Simulation summary

We ran r2SCAN ΔSCF on r2SCAN+rVV10 geometries on a surface Mo atom (bonded to 10 Mo, and to 2 C of the adsorbate; 0.1 Å above the adsorbate-free surface's top heavy atom) beside the adsorbed product of the step aniline → NHPh* + H* (aniline dissociates at a bond to H) on clean Mo(110) surface (coverage 0.89 per nm²) (remark: its lab check passed, but had no case like this; the product may have lower forms) and found that its Mo 3d5/2 binding energy (referenced to the Fermi level, calibrated to one measured line) is 227.87 eV, its ΔBE(Mo 3d5/2) vs. the substrate peak is -0.02 eV, its ΔBE_initial(Mo 3d5/2) vs. substrate peak is 0.09 eV and its Mo 3d5/2 XPS shift due to final-state effects, measured from the substrate's own peak is -0.11 eV.